Within r2SCAN+rVV10, SnN2S2 in C2/m, no. 12 is found to have a phonon cut-off frequency ν_max of 2404 1/cm, a ⟨ωph⟩ of 313 1/cm, a first-moment Debye temperature of 601 K, a maximum phonon gap of 2037 1/cm, a zero-point energy of 58.2 meV atom⁻¹ and a mass-specific isochoric heat capacity at 298 K of 0.516 kJ/(kg K).